First-principles data

The (11-20) surface of Ba2Rh (P-3m1) (11.1 Å film) was studied in r2SCAN, where its mean distance to the nearest neighbour equals 2.805 Å, its distance between the film's outermost nuclei equals 8.611 Å and its shortest distance between two atoms equals 2.632 Å.